Simulation summary

- bare Ru(0001) versus amorphous SiO2 with 4.1 OH per nm², initial uptake of dicobalt hexacarbonyl tert-butylacetylene with no inhibitor, precursor at 10 Pa: transition-state theory on optB88-vdW//r²SCAN+rVV10 (no better than guessing on published processes) (remark: r2SCAN+rVV10 missed its lab check on sticking probabilities; first steps on ideal surfaces, not a film's selectivity; one patch of a glass that a learned potential made; the slab has a lower form; this approach missed its lab check on selectivity; uptake on Ru(0001) may be too high; uptake on SiO2 is rough) log10 of the uptake rate on Ru(0001) over that on SiO2 (150 °C) 8.5, log10 of the uptake rate on Ru(0001) over that on SiO2 (250 °C) 7.7, log10 of the uptake rate on Ru(0001) over that on SiO2 (350 °C) 7.2